Simulation summary

Q: What does MS2 give for cubic Ca$_{2}$TiSnO$_{6}$ (Fm$\bar{3}$m, no. 225) (remark: doubtful)?
A: The hole effective mass (harmonic mean over directions) is 1.127 mₑ.

Q: What does DFT-LDA give for rhombohedral ScZn$_{2}$BiO$_{6}$ (R3, no. 146)?
A: The hole effective mass (harmonic mean over directions) is 2.845 mₑ.

Task: estimate the r2SCAN meta-GGA result for tetragonal NaAuS$_{2}$ (P4/mbm, no. 127).
Answer: hole effective mass (harmonic mean over directions) 0.964 mₑ

Q: What does r2SCAN+D3(BJ)-ATM give for trigonal BaSrSeSO$_{8}$ (P3m1, no. 156) (remark: doubtful)?
A: The hole effective mass (harmonic mean over directions) is 2.789 mₑ.

Task: estimate the r2SCAN meta-GGA result for monoclinic ordered In$_{0.4}$Ga$_{0.4}$Al$_{0.2}$As$_{0.4}$P$_{0.6}$ (Cm, no. 8).
Answer: hole effective mass (harmonic mean over directions) 0.200 mₑ, ω$_{max}$(Γ) of the simulation cell 421.6 cm-1 and excess enthalpy over a mechanical mixture of Imm2 In$_{2}$Ga$_{2}$AlP$_{5}$ and Imm2 In$_{2}$Ga$_{2}$AlAs$_{5}$ 3.058 meV atom⁻¹

Task: estimate the GGA-PBEsol result for trigonal Ba$_{2}$SrS$_{3}$ (P$\bar{3}$m1, no. 164).
Answer: hole effective mass (harmonic mean over directions) 0.540 mₑ, Voigt–Reuss–Hill shear modulus 28.10 GPa, aggregate Young's modulus Y (VRH) 70.62 GPa, elastic stiffness coefficient c$_{11}$ 82.73 GPa and elastic stiffness coefficient c$_{12}$ 26.56 GPa

Task: estimate the DFT-LDA result for orthorhombic LiZrNO (Pmmn, no. 59) (remark: doubtful).
Answer: hole effective mass (harmonic mean over directions) 0.466 mₑ

Task: estimate the r2SCAN+D3(BJ)-ATM result for Cs5F4Cl (C2/m) (remark: doubtful).
Answer: hole effective mass (harmonic mean over directions) 5.407 mₑ

Q: What does GGA-PBEsol give for monoclinic ordered Ba$_{1.5}$Sr$_{0.5}$PbS$_{4}$ (C2, no. 5)?
A: The hole effective mass (harmonic mean over directions) is 0.656 mₑ, the Voigt–Reuss–Hill shear modulus is 15.28 GPa, the aggregate Young's modulus Y (VRH) is 39.48 GPa, the ν$_{VRH}$ is 0.292 and the polycrystalline longitudinal sound velocity is 3.288 km s⁻¹.

Q: What does r2SCAN meta-GGA give for tetragonal ordered Sc$_{0.25}$In$_{0.25}$Al$_{0.5}$N (P$\bar{4}$m2, no. 115)?
A: The hole effective mass (harmonic mean over directions) is 1.012 mₑ.

Task: estimate the AM05 result for monoclinic YMoN$_{3}$ (P2$_{1}$/m, no. 11) (remark: doubtful).
Answer: hole effective mass (harmonic mean over directions) 0.718 mₑ

Task: estimate the GGA-PBEsol result for rhombohedral CsK$_{2}$LaI$_{6}$ (R3, no. 146) (remark: doubtful).
Answer: hole effective mass (harmonic mean over directions) 4.700 mₑ

Task: estimate the GGA-PBEsol result for rhombohedral RbBiOTe (R3m, no. 160) (remark: doubtful).
Answer: hole effective mass (harmonic mean over directions) 0.228 mₑ

Q: What does r2SCAN+D3(BJ) give for tetragonal MgGa$_{2}$Se$_{4}$ (P$\bar{4}$2m, no. 111)?
A: The hole effective mass (harmonic mean over directions) is 0.814 mₑ.

Q: What does MS2 give for orthorhombic Zn$_{3}$Se$_{2}$Te (Imm2, no. 44)?
A: The hole effective mass (harmonic mean over directions) is 0.250 mₑ.

Q: What does r2SCAN meta-GGA give for cubic LiZrRhGe (F$\bar{4}$3m, no. 216) (remark: doubtful: two programs disagree under PBEsol)?
A: The hole effective mass (harmonic mean over directions) is 0.885 mₑ.